First-principles data

* amorphous Ga-Zn oxide (Ga:Zn = 1:1), O atom (bonded to 2 Ga and 1 Zn; 3.95 Å from the defect) at an O vacancy holding one H (charge +1; as H on metal; the missing O was bonded to 3 Ga; nearest metals Ga at 1.7 Å, Ga at 2.0 Å, Ga at 2.7 Å, Zn at 3.2 Å and Zn at 3.2 Å): LAK on r2SCAN geometries (remark: such values missed their lab check; a learned potential made the glass; the sign means little, as η is near 1) ¹⁷O quadrupole coupling constant (C_Q) 4.54 MHz
* surface step CH₃C(CH₂)CH₃* + O* → CH₃C(CH₂)CH₂* + OH* on the (110) face of tungsten: r2SCAN+rVV10//rev-vdW-DF2 (remark: not checked against measurements) reaction energy E_rxn, non-interacting separate adsorbates 0.29 eV
* the bcc W(110) / about 10 Å of melt-quenched W2C / bcc W(110) junction, the lowest in energy of 3 small samples, listed from the bottom up, close-packed rows parallel: RPBE (remark: the same calculation in r2SCAN missed its lab check; a learned potential made the glass; the film has reacted with the leads) rigid W_sep at the weakest rigid cut 5.09 J/m², relaxed W_sep at the weakest rigid cut 4.04 J/m², unrelaxed separation work between the underlying W and the W₂C 6.00 J/m², rigid W_sep of the interface between W₂C and upper W 5.09 J/m²
* wurtzite Al0.75Sc0.25N with Si on 6.25% of the cation sites and compensating vacancies on 2.08% of the cation sites, (0001) film at +1% biaxial strain, one quasi-random Al32Sc12Si3N48 cell, single domain: DFT-r2SCAN (remark: not checked against measurements) stress-form piezoelectric constant (e33) 2.43 C/m2, stress-form piezoelectric constant (e31) -0.52 C/m2, stress-form piezoelectric constant (e15) -0.19 C/m2, piezoelectric stress constant e31,f of a clamped thin film -1.78 C/m2
* amorphous Al₂O₃ with a surface OH density of 7.2 nm⁻², surface Al atom (bonded to 5 O, and to N of the adsorbate; 2.0 Å below the adsorbate-free surface's top heavy atom) beside intact adsorbed N2H4, adsorbed at an areal density of 0.90/nm²: HSE06 ΔSCF on r2SCAN+rVV10 geometries (remark: one small patch, and a learned potential made the glass; the surface is metastable, as it has a lower form; its calibration, in a metal, may not carry over) Al 2p3/2 core-level binding energy (CLBE, from the surface's pre-adsorption vacuum level, aligned to one measured peak) 79.81 eV
* H-covered (000-1) surface of 4H-SiC, reaction SiH2(g) + H* → SiH3* (insertion in a surface bond) at a surface C atom, periodic surface cell, 0.98 nm²: ωB97M-V//r2SCAN+rVV10 with a CCSD(T) cluster correction (remark: not checked against measurements; a structure isn't fully relaxed) saddle-point energy relative to the separated reactants 0.26 eV
* clean (111) facet of Pt, reaction Hf(NMe2)4 → C8H23HfN4* + H* (by C-H scission; Hf(NMe2)4 = tetrakis(dimethylamido)hafnium) at a full inhibitor layer of (dimethylamino)trimethylsilane (bound by SiMe3(NMe2) → SiC5H14N* + ½ H2; 1.8 per nm²), less one molecule per cell,, simulation cell cross-section 1.67 nm²: r2SCAN+rVV10 (remark: not checked against measurements) ETS − E(separated reactants) -2.63 eV, Ea from the adsorbed state 0.79 eV, TS energy on the inhibited surface relative to that on the uninhibited surface, each at its best site 0.90 eV, reaction energy from the separated reactants to the adsorbed products -3.56 eV
* unsupported slab model of β-Ga₂O₃(100) built from 6 cation layers of the C2/m crystal, planes indexed in a 12.2 × 3.0 × 5.8 Å lattice, strained by -2% along both in-plane axes, bare surfaces: r2SCAN+rVV10 (remark: not checked against measurements) avg. bond length of surface O (CN = 3) 1.93 angstrom, average Bader charge on surface O atoms bonded to 3 cations -1.28 e
* rutile TiO2 with 1 La for Ti and 1 P for Ti in 8 formula units, lowest arrangement found, stress-free, space group P1, the ideal rutile cell's axes a ≤ b, single domain at 0 K and fixed strain: r2SCAN+rVV10 with PBEsol's Born charges and ε∞ (remark: this method missed its lab check; the rutile cell is partly reconstructed; undoped rutile TiO2 comes out much too soft) average total (electronic + ionic) dielectric constant 24.5, static dielectric tensor component εaa 21.5, εb(0) 23.9, static k value in the c direction 28.2
* K–Ag pair (neutral atoms, isolated), lowest-energy state found, separate α and β spatial orbitals: scalar-relativistic r2SCAN N↑ − N↓ at 0.25 Å separation 0.00, N↑ − N↓ at 0.3 Å separation 0.00, N↑ − N↓ at 0.35 Å separation 2, N↑ − N↓ at 0.5 Å separation 2, N↑ − N↓ at 0.6 Å separation 2, N↑ − N↓ at 0.7 Å separation 0.00
* wurtzite aluminum nitride [#186], Ge-on-N substitution (GeN), net spin moment: 0 μB for charge +5, 1 μB for charge +4: DD-r2SCAN (remark: one charge is never the lowest (negative U); an unsure charge correction) ΔQ in the one-dimensional configuration coordinate diagram (+5/+4) 8.71 amu^½ Å, peak atomic displacement for the +5/+4 charge-state pair 0.85 angstrom
* SiClF₃* dissociation to SiClF₂* and F* on C54-phase TiSi₂(131) with mixed Si/Ti termination (indexed with a < b < c): rev-vdW-DF2 (remark: this method missed its lab check; DFT didn't follow the whole path) ETS − EIS, with the adsorbed reactant as initial state 0.25 eV, apparent activation energy relative to the gas-phase reactant -0.36 eV